- clean amorphous InGaZnO4, C atom (bonded to H, 2 C and Pt; one of 3 alike) of intact adsorbed Pt(MeCp)Me3, surface coverage 0.86 nm⁻²: r2SCAN+rVV10 (remark: one small patch, and a learned potential made the glass) bond length C-H 1.08 Å, shortest bond length C-C 1.42 Å, longest bond length C-C 1.45 Å, bond length C-Pt 2.37 Å, height above the adsorbate-free surface's top heavy atom 1.0 Å
- Ru(0001) with a quarter monolayer of atomic oxygen adsorbed at hcp hollows in a (2×2) arrangement, C atom (bonded to H, 2 C and Ru, and to Ru of the surface) of intact adsorbed Ru(EtCp)2, surface coverage 0.99 nm⁻²: r2SCAN+rVV10 bond length C-H 1.14 Å, bond length C-C 1.45 Å, bond length C-Ru 2.17 Å, bond length C-Ru (to the surface) 2.34 Å, height above the adsorbate-free surface's top heavy atom 1.1 Å
- (2×1)-reconstructed Si(100) surface with each dimer atom capped by one F, C atom (in C2H6Ga; bonded to 3 H and Ga; one of 2 alike) of reacted GaMe3 (split into C2H6Ga (on Si) and CH3 (on Si)), surface coverage 0.85 nm⁻²: r2SCAN+rVV10 (remark: other products may be lower) bond length C-H 1.09 Å, bond length C-Ga 1.95 Å, height above the adsorbate-free surface's top heavy atom 1.8 Å
- Mo(110)-(2×1) with 0.5 ML of O in threefold hollow sites, C atom (bonded to H, 2 C and Ru; one of 6 alike) of intact adsorbed (benzene)(1,3-cyclohexadiene)ruthenium, surface coverage 0.89 nm⁻²: r2SCAN+rVV10 (remark: partly dissociated, with a bond stretched by over 18%; at best metastable, as a reacted form is lower) bond length C-H 1.08 Å, bond length C-C 1.42 Å, bond length C-Ru 2.17 Å, height above the adsorbate-free surface's top heavy atom 2.1 Å
- hydroxylated m-HfO2(-111) with terminal and bridging OH coverages of 2.3 and 2.3 nm⁻², C atom (bonded to H, O and C, and to O of the surface) of intact adsorbed MeCHO, surface coverage 0.76 nm⁻²: r2SCAN+rVV10 (remark: a bond of the surface opens) bond length C-H 1.10 Å, bond length C-O 1.37 Å, bond length C-C 1.51 Å, bond length C-O (to the surface) 1.47 Å, height above the adsorbate-free surface's top heavy atom 0.4 Å
- hydroxylated α-Al2O3 (0001) facet with bridge-bonded OH at a surface concentration of 15.3/nm², C atom (in C3H7AlO; bonded to H, O and 2 C) of the adsorbed product of the step O-H* + O-AlMe(OiPr)* → (O)2Al(OiPr)* + CH4 (earlier: AlMe2(OiPr) monomer binds at O-H and loses Me as CH4), surface coverage 0.73 nm⁻²: r2SCAN+rVV10 (remark: the product may have lower forms) bond length C-H 1.10 Å, bond length C-O 1.41 Å, bond length C-C 1.52 Å, height above the adsorbate-free surface's top heavy atom 3.7 Å
- silylated SiO2 (α-cristobalite, (101) face) with 2.4 –OSi(CH₃)₃ and 2.4 residual OH per nm², C atom (in C4H8O; bonded to 3 H and C) of reacted butanal (turned into C5H11O (with CH3 from the slab, on Si)), surface coverage 0.61 nm⁻²: r2SCAN+rVV10 (remark: one of several forms of this termination; other products may be lower) bond length C-H 1.09 Å, bond length C-C 1.52 Å, height above the adsorbate-free surface's top heavy atom 3.3 Å
- β-Si3N4(0001) with 6.0 NH2 and 6.0 NH per nm², C atom (in C2H7AlN; bonded to 2 H, C and Al) of the adsorbed product of the step N-AlEt2* + NH3 → N-AlEt(NH2)* + C2H6 (earlier: AlEt3 monomer binds at N-H and loses Et as C2H6), coverage 0.67 per nm²: r2SCAN+rVV10 (remark: the product may have lower forms) bond length C-H 1.10 Å, bond length C-C 1.53 Å, bond length C-Al 2.01 Å, height above the adsorbate-free surface's top heavy atom 1.9 Å
- hydroxylated monoclinic ZrO2(-111), with 4.5 bridging OH per nm², C atom (in C6H6N; bonded to H and 2 C, and to Zr of the surface) of the adsorbed product of the step OH* + aniline → NHPh* + H2O, coverage 0.75 per nm²: r2SCAN+rVV10 (remark: the product may have lower forms) bond length C-H 1.08 Å, shortest bond length C-C 1.39 Å, longest bond length C-C 1.41 Å, bond length C-Zr (to the surface) 2.82 Å, height above the adsorbate-free surface's top heavy atom 1.0 Å
- Ir(111)-(2×2)-O (θ = 1/4, fcc sites), C atom (in C14H17Ru; bonded to 3 H and C) of the adsorbed product of the step Ru(EtCp)2 → C14H17Ru* + H* (Ru(EtCp)2 dissociates at a C-H bond of an ethyl's CH3), surface coverage 0.98 nm⁻²: r2SCAN+rVV10 (remark: the product may have lower forms) bond length C-H 1.09 Å, bond length C-C 1.52 Å, height above the adsorbate-free surface's top heavy atom 2.8 Å
- (111) face of TiN with a full O adlayer, one-third H-capped, occupying the positions of the missing next N layer, C atom (bonded to H, O and C, and to Ti of the surface) of intact adsorbed benzaldehyde, surface coverage 1.08 nm⁻²: r2SCAN+rVV10 (remark: an idealized termination; a bond of the surface opens) bond length C-H 1.09 Å, bond length C-O 1.38 Å, bond length C-C 1.46 Å, bond length C-Ti (to the surface) 2.06 Å, height above the adsorbate-free surface's top heavy atom 2.7 Å
- clean NiAl(110) slab, C atom (in C2H6Ga; bonded to 3 H and Ga; one of 2 alike) of reacted GaMe3 (split into C2H6Ga (on Ni) and CH3 (on Al and Ni)), surface coverage 1.08 nm⁻²: r2SCAN+rVV10 (remark: other products may be lower) bond length C-H 1.09 Å, bond length C-Ga 2.00 Å, height above the adsorbate-free surface's top heavy atom 3.1 Å